First-principles data

r2SCAN+rVV10 predicts that the (11-21) trigonal As2O7Tl4 surface (space group P-3m1) has an E_surf of 0.45 J/m^2.
r²SCAN gives the (10-1) monoclinic GaGeMn2 surface (space group P21) an E_surf of 1.12 J/m^2.
r²SCAN predicts that the (11-21) hexagonal AuInMg surface (space group P-62m) has an E_surf of 0.70 J/m^2.
r²SCAN gives the (20-1) triclinic Bi6O12Os surface (space group P-1) (remark: perhaps lowered by a distortion) an E_surf of 0.35 J/m^2.
r²SCAN predicts that the (001) perovskite cadmium hafnate surface has an E_surf of 1.35 J/m^2.
r²SCAN gives the (10-11) rhombohedral GeMo3Nb3Sn surface (space group R3) an E_surf of 2.36 J/m^2.
r2SCAN+rVV10 gives the (101) surface of Sr2SbH (space group P4/mmm) an E_surf of 0.66 J/m^2.
r2SCAN+rVV10 gives the (10-2) monoclinic SnTe5 surface (space group P2/m) (remark: perhaps lowered by a distortion) an E_surf of 0.29 J/m^2.
r2SCAN+rVV10 predicts that the (011) triclinic RbSnTe3 surface (space group P-1) (remark: perhaps lowered by a distortion) has an E_surf of 0.31 J/m^2.
r²SCAN predicts that the (151) orthorhombic B3TiV surface (space group Cmcm) has an E_surf of 3.51 J/m^2.
r²SCAN predicts that the (10-2) triclinic Cr8O21 surface (space group P1) has an E_surf of 0.39 J/m^2.
r2SCAN+rVV10 predicts that the (31-1) surface of Sr3CaN2Cl2 (space group Cm) has an E_surf of 0.61 J/m^2.
r2SCAN+rVV10 gives the (0001) surface of Sb16Te3 (space group R-3m) an E_surf of 0.22 J/m^2.
r²SCAN gives the (110) cubic La4Te3 surface (space group I-43d) an E_surf of 0.76 J/m^2.
r²SCAN gives the (211) surface of Pd2HfIn (space group Fm-3m) an E_surf of 1.63 J/m^2.
r²SCAN gives the (201) surface of Sc2HfS4 (space group Cmmm) an E_surf of 0.57 J/m^2.